DFT results

MoSi₂ (molybdenum disilicide) (space group No. 139), Os on the Si site (Os_{Si}), chemical potentials bounded by the elemental phases or spontaneous vacancy formation, competing compounds not considered by r²SCAN (remark: not checked against measurements; may not be converged with the cell's size) → heat of solution of bulk osmium at the Mo-rich limit 3.40 eV, heat of solution of bulk osmium at the Si-rich limit 4.11 eV
first intermediate in the aqueous cleavage of the In-O bond of In(OH)2(H2O)-OIn(OH)2(H2O) (a cluster model of In2O3) by acetic acid, 3 further explicit waters, etchant at 1 mol/L, a path on which the metal first binds the new group; at this point: with the bond whole and a new group other than water on the metal by B3LYP-D4/C-PCM → d(In–O) for the bond to the leaving group 2.197 angstrom
unpassivated θ-TaN(0001), Ta-terminated, ordered monolayer of the phosphonic acid C10H6F17O3P (R-PO(OH)2 → RPO3H* + ½ H2, R = 1H,1H,2H,2H-perfluorodecyl) by optB88-vdW on rev-vdW-DF2 geometries (remark: this kind of calculation missed its lab check; at one density or more, a head's P has sunk onto the metal, so it's no plain phosphonate; at one density or more, a packing that reacted further is lower, so the layer may not last; at one density or more, a proton has passed between the heads, so the equation gives their average form) → packing density with the lowest energy per molecule among 2.69, 3.36 and 3.84 3.84 molecules/nm²
gaseous fluorodimethylaluminium (AlMe2F), C atom (bonded to 3 H and Al; one of 2 alike), isolated, in vacuum by all-electron r²SCAN ΔSCF on r²SCAN+rVV10 geometries (remark: its lab check passed, but lacked some of these elements) → C 1s BE shift from C with 4 bonded H neighbors in CH₄ vapor -0.92 eV
adsorbed Al(CH₃)₂Cl splitting into adsorbed Al(CH₃)Cl and adsorbed CH₃ on the Al-terminated (110) facet of Al₃Ta, precovered with 3.6 N(CH₃)₂ nm⁻², 1.4 nm² surface supercell by rev-vdW-DF2 (remark: this method missed its lab check on clean surfaces' barriers; the layer rearranges into a higher form than its reference, and a lower one may exist) → forward barrier E_a,fwd, referenced to the adsorbed reactant 0.61 eV, TS energy vs. gas-phase reactant -0.08 eV
pre-reaction complex of the gas-phase protolysis W(OH)₂Br₃ + H₂O → W(OH)₃Br₂ + HBr, doublet spin state by ωB97X-D3(BJ) → molar entropy at 298 K and 1 bar referenced to the isolated reactants -143.4 J/(mol K), Hirshfeld fragment charge (first reactant) -0.22 e, sum of atomic spin populations over the first reactant 0.99
monoclinic zirconia (space group No. 14), Y on the Zr site neighboring Cl on the O site (Y_{Zr}–Cl_{O}), charge +1, spin 1/2, on the O site with 3 Zr at a mean 2.09 Å, about C1 symmetry, nucleus: Zr with 7 O at 2.04 to 2.28 Å, 2.21 Å from the atom with the most spin by HSE (remark: this charge is never the stable one) → e²qQ/h (⁹¹Zr) 22.8 MHz, asymmetry parameter η 0.30, N↑ − N↓ in the atom's Voronoi cell -0.012 electrons, s-orbital spin population in the atom's PAW sphere -0.001 electrons, integrated p spin density inside the atomic PAW sphere -0.001 electrons, atomic d spin population ρ_d (PAW sphere) -0.009 electrons
wurtzite gallium nitride (space group No. 186), H interstitial defect neighboring Mn on the Ga site (Hᵢ–Mn_{Ga}), charge 0, spin 5/2, about C3v symmetry, nucleus: Mn with 1 H at 1.90 Å and 4 N at 2.00 to 2.46 Å, part of the defect and with the most spin by r²SCAN on HSE06 geometries → N↑ − N↓ in the atom's Voronoi cell 4.307 electrons
amorphous Si₂N₂O with surface densities of 1.7 NH₂, 3.4 OH and 3.4 NH per nm², surface Si atom (bonded to O and 2 N, and to O of the adsorbate; 1.5 Å below the adsorbate-free surface's top heavy atom) beside reacted O2 (split into O (on N) and O (on Si)), areal coverage of 0.85 per square nanometer by PBEsol ΔSCF on r²SCAN+rVV10 geometries (remark: its lab check passed, but had no case like this; one small patch, and a learned potential made the glass; the surface is metastable, as it has a lower form; other products may be lower) → E_B(Si 2p3/2) (adsorbate-free surface E_vac = 0, calibrated to one experimental line) 106.17 eV, E_B(Si 2p3/2) − E_B(substrate Si 2p3/2) -0.29 eV
polar orthorhombic (Pca21) HfO2 with Sc on 12.5% of the cation sites and Mo on 6.25% of the cation sites, stress-free, one quasi-random Hf26Sc4Mo2O64 cell by r²SCAN+rVV10 → mass density 9.493 g cm⁻³, effective IR-active phonon frequency 306 cm-1
surface reaction SiCl₂I₂_ads → SiClI₂_ads + Cl_ads on NiSi(010) terminated by both Ni and Si atoms (axis convention b < a < c) by RPBE//rev-vdW-DF2 (remark: not checked against measurements) → ΔE of reaction with adsorbates at infinite separation -1.13 eV
bixbyite In2O3 (space group Ia-3), Au on In's site, S6-symmetric In site, neutral, 1e20 defects/cm³ by r²SCAN + T-matrix and Boltzmann transport (remark: this method missed its lab check) → lattice thermal conductivity κ_L at 300 K in the mass-only approximation for defect scattering 12.4 W m-1 K-1, phonon thermal conductivity at 300 K with defect-induced force-constant changes but no mass difference 12.5 W m-1 K-1